* ScZrIn (I4mm), (100) surface, 6.6 Å film: r2SCAN mean distance to the nearest neighbour 3.050 Å, distance between the film's outermost nuclei 4.995 Å, shortest distance between two atoms 2.976 Å
* ZnMoO4(001) (P2/c), 7.3 Å thick: HSE06 mean distance to the nearest neighbour 1.798 Å, distance between the film's outermost nuclei 7.019 Å, shortest distance between two atoms 1.706 Å
* ZrTiN (Pmn21), (100) surface, 6.3 Å film: r2SCAN mean distance to the nearest neighbour 2.037 Å, distance between the film's outermost nuclei 4.715 Å, shortest distance between two atoms 1.912 Å
* IrCo3Ni2 (P3m1), (11-20) surface, 6.4 Å film: PBEsol mean distance to the nearest neighbour 2.381 Å, distance between the film's outermost nuclei 5.162 Å, shortest distance between two atoms 2.325 Å
* TiMnRh2(110) (P4/mmm), 6.5 Å thick: PBEsol mean distance to the nearest neighbour 2.561 Å, distance between the film's outermost nuclei 4.438 Å, shortest distance between two atoms 2.488 Å
* Sr4Mg3Al(110) (P4/mmm), 8.6 Å thick: r2SCAN mean distance to the nearest neighbour 3.477 Å, distance between the film's outermost nuclei 5.877 Å, shortest distance between two atoms 3.339 Å
* Tl4InBr5 (I4/m), (100) surface, 10.3 Å film: HSE06 mean distance to the nearest neighbour 3.162 Å, distance between the film's outermost nuclei 9.458 Å, shortest distance between two atoms 3.124 Å
* Nb2CN (P-6m2), (11-20) surface, 4.5 Å film: r2SCAN mean distance to the nearest neighbour 2.032 Å, distance between the film's outermost nuclei 3.004 Å, shortest distance between two atoms 1.968 Å
* KIrS2(11-20) (R3m), 9.2 Å thick: r2SCAN mean distance to the nearest neighbour 2.500 Å, distance between the film's outermost nuclei 8.662 Å, shortest distance between two atoms 2.250 Å
* CaHf2Ir2 (I4/mmm), (100) surface, 8.8 Å film: r2SCAN mean distance to the nearest neighbour 2.671 Å, distance between the film's outermost nuclei 6.648 Å
* Au4Ag7Sb(100) (C2/m), 13.0 Å thick: r2SCAN mean distance to the nearest neighbour 2.834 Å, distance between the film's outermost nuclei 11.59 Å, shortest distance between two atoms 2.775 Å
* Fe8Al3(10-11) (R-3m), 10.3 Å thick: PBEsol mean distance to the nearest neighbour 2.380 Å, distance between the film's outermost nuclei 9.827 Å, shortest distance between two atoms 2.306 Å
* Ni2MnGa(100) (I4/mmm), 7.5 Å thick: PBEsol mean distance to the nearest neighbour 2.444 Å, distance between the film's outermost nuclei 5.794 Å, shortest distance between two atoms 2.368 Å
* Ta3W(0001) (R-3m), 4.7 Å thick: r2SCAN mean distance to the nearest neighbour 2.565 Å, distance between the film's outermost nuclei 3.357 Å, shortest distance between two atoms 2.378 Å
* Au2GaTe3(010) (Cc), 6.6 Å thick: r2SCAN mean distance to the nearest neighbour 2.630 Å, distance between the film's outermost nuclei 4.965 Å, shortest distance between two atoms 2.598 Å
* Ba2AgSbO6(100) (I4/m), 5.6 Å thick: HSE06 mean distance to the nearest neighbour 2.065 Å, distance between the film's outermost nuclei 5.073 Å, shortest distance between two atoms 1.871 Å
* Y3IrAu2In3(10-10) (P-62m), 19.8 Å thick: r2SCAN mean distance to the nearest neighbour 2.863 Å, distance between the film's outermost nuclei 18.17 Å, shortest distance between two atoms 2.732 Å
* In2Te, (100) film, about 9 Å thick, with Au for the outermost In: PBEsol mean distance to the nearest neighbour 2.720 Å, height between the outermost atoms 6.746 Å, distance from a replaced site to the nearest atom of the rest of the film 2.694 Å
* Ta6Mo, (10-11) film, about 8 Å thick ({653} on the underlying cubic axes), with Hf for the outermost Ta: PBEsol mean distance to the nearest neighbour 2.710 Å, height between the outermost atoms 7.694 Å, distance from a replaced site to the nearest atom of the rest of the film 2.805 Å
* VNi2Zn(110) (P4/mmm), 9.0 Å thick: r2SCAN mean distance to the nearest neighbour 2.466 Å, distance between the film's outermost nuclei 7.593 Å, shortest distance between two atoms 2.426 Å
* SrPt2In2(010) (C2/m), 8.8 Å thick: r2SCAN mean distance to the nearest neighbour 2.780 Å, distance between the film's outermost nuclei 6.782 Å, shortest distance between two atoms 2.690 Å
* SrO2(100) (Immm), 18.9 Å thick: HSE06 mean distance to the nearest neighbour 1.823 Å, distance between the film's outermost nuclei 16.71 Å, shortest distance between two atoms 1.467 Å
* SrIn2Bi, (100) film, about 10 Å thick (on the ordered crystal's own axes), with Tl for the outermost In: PBEsol mean distance to the nearest neighbour 3.162 Å, height between the outermost atoms 7.875 Å, distance from a replaced site to the nearest atom of the rest of the film 3.271 Å
* MgGa2Al2 (I4/mmm), (100) surface, 10.3 Å film: r2SCAN mean distance to the nearest neighbour 2.613 Å, distance between the film's outermost nuclei 8.598 Å, shortest distance between two atoms 2.385 Å
* HfSe5 (Cmcm), two-dimensional (2D) nanosheet, 1L: r2SCAN+D3(BJ) mean distance to the nearest neighbour 2.540 Å, height between the outermost atoms 5.179 Å, lattice constant a 3.684 Å, lattice constant b 12.32 Å
* CdCo2F6(10-10) (P-31m), 9.0 Å thick: HSE06 mean distance to the nearest neighbour 1.995 Å, distance between the film's outermost nuclei 7.908 Å, shortest distance between two atoms 1.896 Å
* Ta2NbAl2 (P4/mbm), (101) surface, 12.4 Å film: r2SCAN mean distance to the nearest neighbour 2.626 Å, distance between the film's outermost nuclei 11.39 Å, shortest distance between two atoms 2.508 Å
* Sc2Rh4Pt2B(101) (I4/mmm), 18.4 Å thick: r2SCAN mean distance to the nearest neighbour 2.227 Å, distance between the film's outermost nuclei 16.18 Å, shortest distance between two atoms 2.035 Å
* WRh, (110)-cut slab, thickness ≈ 8 Å, indexed as {100} in the underlying cubic cell, Co substituted for the outermost Rh: PBEsol mean distance to the nearest neighbour 2.552 Å, height between the outermost atoms 5.506 Å, distance from a replaced site to the nearest atom of the rest of the film 2.531 Å
* Sn5Se5S (C2/m), (100) surface, 18.3 Å film: r2SCAN mean distance to the nearest neighbour 2.747 Å, distance between the film's outermost nuclei 17.16 Å, shortest distance between two atoms 2.620 Å
* V4GaGe(101) (P4/mmm), 11.7 Å thick: r2SCAN (remark: doubtful) mean distance to the nearest neighbour 2.564 Å, distance between the film's outermost nuclei 10.72 Å, shortest distance between two atoms 2.519 Å
* Y3Sb2Te (P-3m1), (11-20) surface, 8.6 Å film: r2SCAN mean distance to the nearest neighbour 3.009 Å, distance between the film's outermost nuclei 6.997 Å, shortest distance between two atoms 2.934 Å